Calculated properties

Calculations on Ga2AlAs3 (P3m1) with HSE06@PBE yield a computed band-gap energy of 1.7 eV. With DFT-LDA, we obtain for BiSbO$_{4}$ (#65) a computed band-gap energy of 0.6 eV.